DFT results

hybrid DFT (HSE06) run on TiAg3 (space group I4/mmm) finished: calculated energy gap = 0.00 eV
hybrid DFT (HSE06) run on Ti₆CuTe₂ (space group P6̄2m) finished: average volume per atom = 17.4 Å³/atom
rev-vdW-DF2 run on NbSn₄S₈Se₂ (space group P3m1) finished: heat of formation = -0.57 eV per atom
DFT (r2SCAN) run on Pd₃Pt₃Si₈ (space group P2/m) finished: heat of formation = -0.41 eV per atom
SevenNet-l3i5+D3(BJ) (machine-learned potential) run on Ga₂Al₅P₇ (space group R3m), uniaxially strained by +2% along [112̄0] finished: strain-induced change in total energy = 2.798 meV atom⁻¹, longitudinal stress in uniaxial tension (+) or compression (−) = 2.223 GPa
hybrid DFT (HSE06) run on YRh₂Si₂ (space group I4/mmm) finished: average volume per atom = 16.1 Å³/atom
hybrid DFT (HSE06) run on CsLaSTe (space group R3m), -3.6% biaxial strain in the (0001) plane, other dimensions held finished: mean distance to the closest neighbouring atom = 3.124 Å, d_min(La–first shell) = 2.890 Å, longest La–neighbour distance in the first coordination sphere = 3.178 Å
DFT (r2SCAN) run on La₄AgS₇ (space group C2/m), (010) plane strained biaxially by -1.2% (remark: doubtful: a missing or small moment may come from starting with too little spin, or none) finished: N(E) within ~0.4 eV of EF = 0.057 states/eV per atom
DFT (PBEsol) run on VMo₈ (space group I4/mmm) finished: average volume per atom = 15.1 Å³/atom
r²SCAN+D3(BJ) run on C₈H₇NO₂ (space group P2₁), at 1 GPa (remark: without LO-TO splitting) finished: top zone-centre optical mode = 3423 cm^-1
DFT (LDA) run on C₂H₅N₁₁O₂ (space group P1̄), at 3 GPa (remark: doubtful) finished: hole effective mass (harmonic mean over directions) = 6.382 mₑ
DFT (r2SCAN) run on Fe₄CoIn₂ (space group R3̄m), uniaxially strained by -1.5% along [0001] finished: net magnetic moment μ = 1.63 Bohr magnetons per atom
DFT (PBEsol) run on Ti₂TaSi₃ (space group Cmmm) finished: average volume per atom = 14.6 Å³/atom
SevenNet-l3i5 (machine-learned potential) run on CrPtPdNi (space group P2/m) finished: average volume per atom = 13.6 Å³/atom
PET-OMat-S (machine-learned potential) run on PtAuBi2 (space group P-3m1) finished: minimum optical phonon frequency ω_min at the Γ point (imaginary modes negative) = 58.45 cm^-1
SCAN+rVV10 run on Cd₅HgS₄Se₂ (space group P3m1) finished: calculated energy gap = 0.64 eV